Computed values

1. bare monoclinic HfO2(-111), surface Hf atom (bonded to 5 O, and to Cl of the adsorbate; 0.7 Å below the adsorbate-free surface's top heavy atom) beside the adsorbed product of the step SiCl3* → SiCl2* + Cl* (earlier: Si2Cl6 dissociates at its bond to SiCl3; SiCl3 = trichlorosilyl), coverage 0.76 per nm²: PBEsol ΔSCF on r²SCAN+rVV10 geometries (remark: its lab check passed, but had no case like this; its calibration, in a metal, may not carry over; the product may have lower forms; less sure for a transition metal in a compound) core-level Hf 4f7/2 binding energy (from the vacuum level of the adsorbate-free surface, calibrated to one measured line) 21.10 eV
2. amorphous SiO2 slab with 2.1 –OSiMe3/nm² and 2.1 OH/nm² on its surface, Hf atom (bonded to 4 I, and to 2 O of the surface) of intact adsorbed HfI4, at a coverage of 0.69/nm²: r²SCAN ΔSCF on r²SCAN+rVV10 geometries (remark: its lab check passed, but had no case like this; one small patch, and a learned potential made the glass; the surface is metastable, as it has a lower form; its calibration, in a metal, may not carry over; less sure for a transition metal in a compound) core-level Hf 4f7/2 binding energy (from the vacuum level of the adsorbate-free surface, calibrated to one measured line) 21.70 eV